First-principles data

When hexagonal C2In4SeSn in P-6m2, #187 is calculated with PBEsol, the DOS within ~0.2 eV of EF is 0.265 states/eV per atom.
When rhombohedral Mg3O6Y2 in R3m, #160 is calculated with HSE06, the calculated density is 3.843 g/cm³, the mean distance to the closest neighbouring atom is 2.019 Å, the lattice constant a is 3.537 Å, the c is 41.49 Å and the average first-shell bond length around the Y site is 2.222 Å.
We ran r2SCAN on PbZrO3 in R-3 and found that its lattice constant a is 5.561 Å, its c is 19.32 Å, its calculated density is 6.672 g/cm³, its mean distance to the closest neighbouring atom is 2.134 Å, its min. Zr–1NN distance is 2.096 Å and its largest Zr–ligand distance in the first coordination shell is 2.114 Å. As measured, PbZrO3 (Pbam) has a density of 8.3 g/cm³.
When cubic In7Te in Fm-3m, #225 (+1.6% uniaxial deformation along [111], cell otherwise fixed) is calculated with PBEsol (remark: doubtful: the k-mesh, or the interpolation on it, may be too coarse), the DOS within ~0.2 eV of EF is 0.384 states/eV per atom.
We ran SevenNet-l3i5 (machine-learned potential) on carbon dioxide phase I (remark: doubtful: it includes the strain energy of another functional's geometry) and found that its relative energy E_rel (reference: P42/mnm structure) is -4.87 meV per atom.
We ran LDA on Nb2Co4Al3 in P-3m1 and found that its DOS within ~0.2 eV of EF is 0.985 states/eV per atom, its spin polarisation in the vicinity of the Fermi level is -1.45 % and its highest spin moment of any atom is 0.344 Bohr magnetons.
When MnNi2Li in Fm-3m (on the lattice of MnPd2Li) is calculated with MACE-MPA-0 (machine-learned potential), the polycrystalline shear modulus in the Voigt-Reuss-Hill approximation is 24.45 GPa, the modulus of elasticity (Hill average) is 60.06 GPa, the elastic stiffness c11 is 46.69 GPa, the elastic stiffness c12 is 31.97 GPa, the elastic stiffness c44 is 51.35 GPa and the Poisson's ratio (Hill) is 0.229.
We ran optB88-vdW on cubic AgPd2Zn in Fm-3m, #225 (constrained to the MgPd2Zn lattice) and found that its DOS within ~0.2 eV of EF is 0.212 states/eV per atom and its mean magnitude of the group velocity on the Fermi surface is 8.761 10⁵ m/s.